Compound	Symmetry	Case	Functional	Result
hexagonal Sn₂CGe	P6₃mc, #186	under biaxial strain of -3.6% in the (101̄0) plane, other dimensions fixed	PBEsol	near-Fermi-level density of states (DOS, window half-width ≈ 0.2 eV) 0.196 states/eV per atom; strain energy 35.52 meV atom⁻¹; mean in-plane stress (negative in compression) -7.887 GPa
HfAgZn	P4/nmm	-	PBEsol	(ρλ)_ab 12.70 10⁻¹⁶ Ω m²; (ρλ)_c 14.88 10⁻¹⁶ Ω m²; ν_VRH 0.336; polycrystalline longitudinal sound velocity 3.940 km/s; polycrystalline transverse sound velocity 1.957 km/s; elastic Debye temperature θ_D 252.8 K